Computed values

Task: estimate the r2SCAN+rVV10 result for Te4 Ti1 Zr4 [No. 87].
Answer: magnetic moment per atom 0.00 μB per atom

Task: estimate the DFT (PBE) result for Mo1 Tc3 Zr2 [No. 194].
Answer: magnetic moment per atom 0.00 μB per atom

Task: estimate the r2SCAN meta-GGA result for Y4SiSb2Br [Pmmm].
Answer: magnetic moment per atom 0.00 μB per atom

Q: What does r2SCAN meta-GGA give for Al2 Ru3 [No. 139] (remark: the magnetic order is undecided)?
A: The magnetic moment per atom is 0.00 μB per atom.